Calculated properties

trigonal InAlPSb (P3m1, #156)
functional: DFT-r2SCAN
mean electron effective mass: 0.10 m_e

tetragonal Al$_4$PAs$_2$Sb (I$\bar{4}$, #82)
functional: DFT-r2SCAN
mean electron effective mass: 0.29 m_e

monoclinic SiTeS$_4$ (P2/m, #10)
functional: r2SCAN+D3(BJ)
mean electron effective mass: 0.26 m_e

rhombohedral KLaSSe (R3m, #160)
functional: EV93
mean electron effective mass: 0.92 m_e

rhombohedral KAsTe$_2$ (R3m, #160)
functional: AK13
mean electron effective mass: 0.23 m_e

monoclinic GaAlInB$_2$N$_5$ (Cm, #8)
functional: DFT (LDA)
mean electron effective mass: 0.42 m_e

tetragonal Rb$_2$TeO$_4$ (I4/mmm, #139)
functional: DFT-PBEsol
mean electron effective mass: 0.67 m_e

monoclinic Mg$_4$InGaNb$_2$N$_8$ (Pm, #6)
functional: DFT-PBEsol
mean electron effective mass: 1.46 m_e

MgZnSi2P4 (I-4)
functional: AK13
remark: doubtful
mean electron effective mass: 0.45 m_e

orthorhombic Fr$_2$S$_3$ (Cmc2$_1$, #36)
functional: rMS-RPBEl
remark: doubtful: it relaxed to a cell whose proportions differ from the given one's by over 8%
mean electron effective mass: 0.83 m_e

hexagonal NaGeAs (P6$_3$mc, #186)
functional: revTPSS
mean electron effective mass: 0.24 m_e

hexagonal LaCuO$_2$ (P6$_3$/mmc, #194)
functional: rev-vdW-DF2
mean electron effective mass: 0.97 m_e

tetragonal MgAl$_2$Se$_4$ (I422, #97)
functional: DFT-PBEsol
mean electron effective mass: 0.12 m_e

cubic KNaTa$_2$O$_6$ (Fm$\bar{3}$m, #225)
functional: DFT-PBEsol
mean electron effective mass: 0.39 m_e

Rh4SbAs3Se4 (R3)
functional: r2SCAN+SOC
mean electron effective mass: 0.34 m_e

AlIn3S4Se2 (Cm)
functional: DFT (LDA)
mean electron effective mass: 0.25 m_e

LaTlO3 (P63/mmc)
functional: DFT-PBEsol
mean electron effective mass: 0.36 m_e

CsNaCdSe2 (I-4m2)
functional: BLYP
mean electron effective mass: 0.20 m_e

monoclinic AgBSe$_2$ (Cc, #9)
functional: DFT (LDA)
mean electron effective mass: 0.60 m_e

orthorhombic Ag$_2$ZnSiS$_2$Se$_2$ (Fmm2, #42)
functional: DFT-r2SCAN
mean electron effective mass: 0.17 m_e

rhombohedral HgZn$_4$Te$_5$ (R3m, #160)
functional: TM
mean electron effective mass: 0.07 m_e

trigonal HfZrTiO$_6$ (P3m1, #156)
functional: DFT-PBEsol
remark: doubtful
mean electron effective mass: 2.53 m_e

tetragonal BiNbO$_4$ (I4$_1$/amd, #141)
functional: DFT-PBEsol
mean electron effective mass: 0.48 m_e

Ba2HFBr2 (P-4m2)
functional: DFT-r2SCAN
mean electron effective mass: 0.55 m_e